{"formula": "a-SiO2 slab with 4.1 surface OH per nm²", "case": "reaction [CHO2]* + HfCl4 → Cl* + [CHO2]HfCl3 at a full inhibitor layer of HCOOH (bound by HCOOH + OH* → CHO2* + H2O; 4.1 per nm²), less one molecule per cell,, supercell area 1.45 nm², p_gas = 10 Pa", "xc": "transition-state theory on rev-vdW-DF2//r2SCAN+rVV10", "remark": "not checked against measurements; an unconfirmed saddle; one patch of a glass that a learned potential made; the slab has a lower form; with estimated vibrations", "log₁₀ of the net reaction rate per surface site (s⁻¹) at 150 °C, side reactions ignored": 0.8, "log₁₀ of the net reaction rate per surface site (s⁻¹) at 250 °C, side reactions ignored": 0.4, "log₁₀ of the net reaction rate per surface site (s⁻¹) at 350 °C, side reactions ignored": 0.3}